Calculated properties

r2SCAN predicts that orthorhombic Zr₅Fe₆Al (Immm) has an ωp of 3.66 eV, an rms Fermi velocity ⟨v_F²⟩^(1/2) of 3.25 ×10⁵ m/s, a product of electrical resistivity ρ and carrier mean free path λ of 13.2 ×10⁻¹⁶ Ω m², a plasma frequency along the direction where it is lowest of 3.34 eV, an ωp,max of 4.13 eV and a ρ × λ (best axis) of 10.6 ×10⁻¹⁶ Ω m². r2SCAN predicts that BaPd2Ga2Al (Cmcm) has an ωp of 3.53 eV, an rms Fermi velocity ⟨v_F²⟩^(1/2) of 4.74 ×10⁵ m/s, a product of electrical resistivity ρ and carrier mean free path λ of 20.1 ×10⁻¹⁶ Ω m², a plasma frequency along the direction where it is lowest of 3.30 eV, an ωp,max of 3.65 eV and a ρ × λ (best axis) of 15.8 ×10⁻¹⁶ Ω m². r2SCAN predicts that orthorhombic SrRh (Cmcm) has an ωp of 3.23 eV, an rms Fermi velocity ⟨v_F²⟩^(1/2) of 4.44 ×10⁵ m/s, a product of electrical resistivity ρ and carrier mean free path λ of 21.9 ×10⁻¹⁶ Ω m², a plasma frequency along the direction where it is lowest of 2.44 eV, an ωp,max of 4.18 eV and a ρ × λ (best axis) of 13.1 ×10⁻¹⁶ Ω m². r2SCAN gives rhombohedral Sc₃Ni₈In (R3m) an ωp of 2.87 eV, an rms Fermi velocity ⟨v_F²⟩^(1/2) of 2.27 ×10⁵ m/s, a product of electrical resistivity ρ and carrier mean free path λ of 14.3 ×10⁻¹⁶ Ω m², a plasma frequency along the direction where it is lowest of 2.59 eV, an ωp,max of 3.00 eV and a ρ × λ (best axis) of 13.1 ×10⁻¹⁶ Ω m². r2SCAN predicts that tetragonal TiTa₂Sb (P4₂/mmc) has an ωp of 2.96 eV, an rms Fermi velocity ⟨v_F²⟩^(1/2) of 2.41 ×10⁵ m/s, a product of electrical resistivity ρ and carrier mean free path λ of 15.3 ×10⁻¹⁶ Ω m², a plasma frequency along the direction where it is lowest of 2.88 eV, an ωp,max of 3.11 eV and a ρ × λ (best axis) of 14.7 ×10⁻¹⁶ Ω m². r²SCAN+rVV10 predicts that InSbSe4 (P2/m) has an ωp of 0.89 eV, an rms Fermi velocity ⟨v_F²⟩^(1/2) of 2.75 ×10⁵ m/s, a product of electrical resistivity ρ and carrier mean free path λ of 186 ×10⁻¹⁶ Ω m², a plasma frequency along the direction where it is lowest of 0.73 eV, an ωp,max of 1.05 eV and a ρ × λ (best axis) of 123 ×10⁻¹⁶ Ω m². r2SCAN gives orthorhombic TbPtGa (Pnma) an ωp of 4.04 eV, an rms Fermi velocity ⟨v_F²⟩^(1/2) of 4.89 ×10⁵ m/s, a product of electrical resistivity ρ and carrier mean free path λ of 15.7 ×10⁻¹⁶ Ω m², a plasma frequency along the direction where it is lowest of 3.36 eV, an ωp,max of 4.38 eV and a ρ × λ (best axis) of 13.0 ×10⁻¹⁶ Ω m². r2SCAN predicts that hexagonal PdBi (P6₃/mmc) has an ωp of 7.13 eV, an rms Fermi velocity ⟨v_F²⟩^(1/2) of 10.4 ×10⁵ m/s, a product of electrical resistivity ρ and carrier mean free path λ of 10.5 ×10⁻¹⁶ Ω m², a plasma frequency along the direction where it is lowest of 6.79 eV, an ωp,max of 7.30 eV and a ρ × λ (best axis) of 9.91 ×10⁻¹⁶ Ω m². r2SCAN predicts that trigonal Rb₃LiHg₂F₉ (P3̄m1) has an ωp of 0.87 eV, an rms Fermi velocity ⟨v_F²⟩^(1/2) of 1.77 ×10⁵ m/s, a product of electrical resistivity ρ and carrier mean free path λ of 122 ×10⁻¹⁶ Ω m², a plasma frequency along the direction where it is lowest of 0.49 eV, an ωp,max of 1.01 eV and a ρ × λ (best axis) of 93.7 ×10⁻¹⁶ Ω m². r2SCAN gives SrLa8Co4 (I4/m) an ωp of 2.21 eV, an rms Fermi velocity ⟨v_F²⟩^(1/2) of 2.57 ×10⁵ m/s, a product of electrical resistivity ρ and carrier mean free path λ of 28.4 ×10⁻¹⁶ Ω m², a plasma frequency along the direction where it is lowest of 1.88 eV, an ωp,max of 2.76 eV and a ρ × λ (best axis) of 18.6 ×10⁻¹⁶ Ω m². r2SCAN gives Ba4ZnN (I41/a) an ωp of 0.74 eV, an rms Fermi velocity ⟨v_F²⟩^(1/2) of 2.25 ×10⁵ m/s, a product of electrical resistivity ρ and carrier mean free path λ of 228 ×10⁻¹⁶ Ω m², a plasma frequency along the direction where it is lowest of 0.31 eV, an ωp,max of 0.87 eV and a ρ × λ (best axis) of 166 ×10⁻¹⁶ Ω m². r²SCAN+rVV10 gives tetragonal Sr₂Au₃ZnSb₄ (P4̄m2) an ωp of 4.36 eV, an rms Fermi velocity ⟨v_F²⟩^(1/2) of 9.33 ×10⁵ m/s, a product of electrical resistivity ρ and carrier mean free path λ of 26.4 ×10⁻¹⁶ Ω m², a plasma frequency along the direction where it is lowest of 1.21 eV, an ωp,max of 5.27 eV and a ρ × λ (best axis) of 18.3 ×10⁻¹⁶ Ω m². r2SCAN predicts that monoclinic Li₄AlIrO₆ (C2) has an ωp of 0.57 eV, an rms Fermi velocity ⟨v_F²⟩^(1/2) of 1.15 ×10⁵ m/s, a product of electrical resistivity ρ and carrier mean free path λ of 186 ×10⁻¹⁶ Ω m², a plasma frequency along the direction where it is lowest of 0.35 eV, an ωp,max of 0.77 eV and a ρ × λ (best axis) of 109 ×10⁻¹⁶ Ω m². r2SCAN predicts that tetragonal La₂Pd₄AlGe₃ (P4̄m2) has an ωp of 4.09 eV, an rms Fermi velocity ⟨v_F²⟩^(1/2) of 4.57 ×10⁵ m/s, a product of electrical resistivity ρ and carrier mean free path λ of 14.9 ×10⁻¹⁶ Ω m², a plasma frequency along the direction where it is lowest of 2.61 eV, an ωp,max of 4.66 eV and a ρ × λ (best axis) of 11.6 ×10⁻¹⁶ Ω m². r2SCAN gives orthorhombic Rh₅ZnGa₆ (Immm) an ωp of 4.59 eV, an rms Fermi velocity ⟨v_F²⟩^(1/2) of 6.82 ×10⁵ m/s, a product of electrical resistivity ρ and carrier mean free path λ of 16.8 ×10⁻¹⁶ Ω m², a plasma frequency along the direction where it is lowest of 3.09 eV, an ωp,max of 5.82 eV and a ρ × λ (best axis) of 11.0 ×10⁻¹⁶ Ω m². r2SCAN gives orthorhombic Sr₃Pd₂Sn₉ (Immm) an ωp of 3.62 eV, an rms Fermi velocity ⟨v_F²⟩^(1/2) of 5.71 ×10⁵ m/s, a product of electrical resistivity ρ and carrier mean free path λ of 22.9 ×10⁻¹⁶ Ω m², a plasma frequency along the direction where it is lowest of 3.44 eV, an ωp,max of 3.76 eV and a ρ × λ (best axis) of 22.8 ×10⁻¹⁶ Ω m². r2SCAN gives TiPd4Pt (Cmmm) an ωp of 4.24 eV, an rms Fermi velocity ⟨v_F²⟩^(1/2) of 4.72 ×10⁵ m/s, a product of electrical resistivity ρ and carrier mean free path λ of 13.7 ×10⁻¹⁶ Ω m², a plasma frequency along the direction where it is lowest of 4.00 eV, an ωp,max of 4.48 eV and a ρ × λ (best axis) of 12.2 ×10⁻¹⁶ Ω m². r2SCAN gives tetragonal TaAuAl (I4mm) an ωp of 4.34 eV, an rms Fermi velocity ⟨v_F²⟩^(1/2) of 4.51 ×10⁵ m/s, a product of electrical resistivity ρ and carrier mean free path λ of 13.0 ×10⁻¹⁶ Ω m², a plasma frequency along the direction where it is lowest of 3.23 eV, an ωp,max of 4.80 eV and a ρ × λ (best axis) of 10.6 ×10⁻¹⁶ Ω m². r2SCAN gives monoclinic Mg₃Cu₇Si₄ (C2/m) an ωp of 5.16 eV, an rms Fermi velocity ⟨v_F²⟩^(1/2) of 7.56 ×10⁵ m/s, a product of electrical resistivity ρ and carrier mean free path λ of 14.7 ×10⁻¹⁶ Ω m², a plasma frequency along the direction where it is lowest of 4.27 eV, an ωp,max of 6.16 eV and a ρ × λ (best axis) of 10.7 ×10⁻¹⁶ Ω m². r2SCAN gives orthorhombic ZrCuIn (Cmcm) an ωp of 3.34 eV, an rms Fermi velocity ⟨v_F²⟩^(1/2) of 4.05 ×10⁵ m/s, a product of electrical resistivity ρ and carrier mean free path λ of 20.2 ×10⁻¹⁶ Ω m², a plasma frequency along the direction where it is lowest of 2.90 eV, an ωp,max of 3.55 eV and a ρ × λ (best axis) of 16.9 ×10⁻¹⁶ Ω m². r2SCAN predicts that orthorhombic Y₃CSe₂ (Fddd) has an ωp of 3.07 eV, an rms Fermi velocity ⟨v_F²⟩^(1/2) of 5.34 ×10⁵ m/s, a product of electrical resistivity ρ and carrier mean free path λ of 29.8 ×10⁻¹⁶ Ω m², a plasma frequency along the direction where it is lowest of 2.79 eV, an ωp,max of 3.26 eV and a ρ × λ (best axis) of 26.3 ×10⁻¹⁶ Ω m². r2SCAN predicts that tetragonal Pd₂Zn₂In (P4/mbm) has an ωp of 6.13 eV, an rms Fermi velocity ⟨v_F²⟩^(1/2) of 8.48 ×10⁵ m/s, a product of electrical resistivity ρ and carrier mean free path λ of 12.5 ×10⁻¹⁶ Ω m², a plasma frequency along the direction where it is lowest of 5.46 eV, an ωp,max of 6.44 eV and a ρ × λ (best axis) of 12.4 ×10⁻¹⁶ Ω m². r2SCAN gives monoclinic La₂BeSiN (P2₁/m) an ωp of 2.26 eV, an rms Fermi velocity ⟨v_F²⟩^(1/2) of 2.67 ×10⁵ m/s, a product of electrical resistivity ρ and carrier mean free path λ of 28.2 ×10⁻¹⁶ Ω m², a plasma frequency along the direction where it is lowest of 1.32 eV, an ωp,max of 3.11 eV and a ρ × λ (best axis) of 15.0 ×10⁻¹⁶ Ω m². r2SCAN gives Hf3AlCN (P-3m1) an ωp of 3.06 eV, an rms Fermi velocity ⟨v_F²⟩^(1/2) of 4.00 ×10⁵ m/s, a product of electrical resistivity ρ and carrier mean free path λ of 22.5 ×10⁻¹⁶ Ω m², a plasma frequency along the direction where it is lowest of 1.81 eV, an ωp,max of 3.52 eV and a ρ × λ (best axis) of 17.4 ×10⁻¹⁶ Ω m². r²SCAN+rVV10 gives AcPdScTe3 (P21/m) an ωp of 0.56 eV, an rms Fermi velocity ⟨v_F²⟩^(1/2) of 2.77 ×10⁵ m/s, a product of electrical resistivity ρ and carrier mean free path λ of 452 ×10⁻¹⁶ Ω m², a plasma frequency along the direction where it is lowest of 0.32 eV, an ωp,max of 0.73 eV and a ρ × λ (best axis) of 279 ×10⁻¹⁶ Ω m². r2SCAN gives Ba2Ga3Ge (Fmmm) an ωp of 1.58 eV, an rms Fermi velocity ⟨v_F²⟩^(1/2) of 2.97 ×10⁵ m/s, a product of electrical resistivity ρ and carrier mean free path λ of 63.7 ×10⁻¹⁶ Ω m², a plasma frequency along the direction where it is lowest of 1.18 eV, an ωp,max of 1.80 eV and a ρ × λ (best axis) of 52.5 ×10⁻¹⁶ Ω m². r2SCAN gives orthorhombic ScMg₃Pt₄ (Pmma) an ωp of 5.92 eV, an rms Fermi velocity ⟨v_F²⟩^(1/2) of 8.48 ×10⁵ m/s, a product of electrical resistivity ρ and carrier mean free path λ of 12.5 ×10⁻¹⁶ Ω m², a plasma frequency along the direction where it is lowest of 5.11 eV, an ωp,max of 6.38 eV and a ρ × λ (best axis) of 10.9 ×10⁻¹⁶ Ω m². r2SCAN gives Ga (Cmcm) an ωp of 10.66 eV, an rms Fermi velocity ⟨v_F²⟩^(1/2) of 16.0 ×10⁵ m/s, a product of electrical resistivity ρ and carrier mean free path λ of 7.23 ×10⁻¹⁶ Ω m², a plasma frequency along the direction where it is lowest of 9.61 eV, an ωp,max of 12.14 eV and a ρ × λ (best axis) of 5.63 ×10⁻¹⁶ Ω m². r2SCAN predicts that BaPd2P2 (P4/mmm) has an ωp of 4.52 eV, an rms Fermi velocity ⟨v_F²⟩^(1/2) of 9.14 ×10⁵ m/s, a product of electrical resistivity ρ and carrier mean free path λ of 22.2 ×10⁻¹⁶ Ω m², a plasma frequency along the direction where it is lowest of 3.55 eV, an ωp,max of 4.94 eV and a ρ × λ (best axis) of 18.4 ×10⁻¹⁶ Ω m². r2SCAN gives hexagonal ZrNbB₄ (P6/mmm) an ωp of 6.99 eV, an rms Fermi velocity ⟨v_F²⟩^(1/2) of 8.98 ×10⁵ m/s, a product of electrical resistivity ρ and carrier mean free path λ of 9.25 ×10⁻¹⁶ Ω m², a plasma frequency along the direction where it is lowest of 6.57 eV, an ωp,max of 7.19 eV and a ρ × λ (best axis) of 8.70 ×10⁻¹⁶ Ω m². r2SCAN gives InGa3Sn3 (R-3) an ωp of 5.61 eV, an rms Fermi velocity ⟨v_F²⟩^(1/2) of 8.19 ×10⁵ m/s, a product of electrical resistivity ρ and carrier mean free path λ of 14.0 ×10⁻¹⁶ Ω m², a plasma frequency along the direction where it is lowest of 5.41 eV, an ωp,max of 5.70 eV and a ρ × λ (best axis) of 13.6 ×10⁻¹⁶ Ω m². r2SCAN gives monoclinic CrFe₂GaN (C2/m) an ωp of 2.54 eV, an rms Fermi velocity ⟨v_F²⟩^(1/2) of 2.66 ×10⁵ m/s, a product of electrical resistivity ρ and carrier mean free path λ of 21.1 ×10⁻¹⁶ Ω m², a plasma frequency along the direction where it is lowest of 2.19 eV, an ωp,max of 2.71 eV and a ρ × λ (best axis) of 17.9 ×10⁻¹⁶ Ω m².